compound & space group & theory & ΔHf [eV atom⁻¹] \\
\hline
RbCaSbCl6 & P312, No. 149 & MACE-MPA-0+D3(BJ) (machine-learned potential) & -1.87 \\
TaNbAu3 & Cmcm, No. 63 & r²SCAN-L & -0.04 \\
Y2ZrN3 & I4/mmm, No. 139 & PBEsol & -1.92 \\
MgTiRhIn & F-43m & PET-OMat-S+D3(BJ) (machine-learned potential) & -0.41 \\